Simulation summary

According to hybrid DFT (HSE06), a neutral vacancy on the sulfur sublattice (V_S) (next to 1 Bi and 2 Sb) in a sheet of Bi2S3Sb2Te3 (pure-element reservoirs, 20-atom supercell) (remark: doubtful: it includes the strain energy of another functional's geometry) has a defect formation energy of 1.16 eV.

According to DFT (r2SCAN), AgCuLa2 in #31 has a lattice parameter a of 4.801 Å, a lattice constant b of 7.731 Å, a c-axis lattice parameter of 5.779 Å, a crystallographic density Dx of 6.954 g/cm^3, an average distance from each atom to its closest neighbor of 2.931 Å and a separation of the closest pair of atoms of 2.804 Å.

At the SevenNet-l3i5 (machine-learned potential) level, LaCo2Zn5 in Immm (remark: without LO-TO splitting) shows an ω_max(Γ) of 250 cm^-1.

At the DFT (r2SCAN) level, CoNiSnY2 in #6 shows an electronic density of states near the Fermi level (within about 0.4 eV) of 0.825 states/eV per atom and an E_mix (ref. Y2Ni2Sn and Y2Co2Sn, both Cmmm) of 68.97 meV per atom.